| formula | symmetry | system | functional | remark | ΔE relative to the Cmmm configuration [meV atom⁻¹] |
|---|---|---|---|---|---|
| ordered GaSb₀.₅As₀.₅ | Imm2 | - | HSE06 | doubtful: it includes the strain energy of another functional's geometry | 17.69 |
| CaSnBi2O8 | Immm | - | r2SCAN | - | 53.56 |
| ordered Mg₀.₂₅Cd₀.₇₅O | Cmmm | P2/m configuration | r2SCAN | - | 0.002 |
| WTeO₆ | P2/m | - | SCAN | doubtful: it includes the strain energy of another functional's geometry | 7.151 |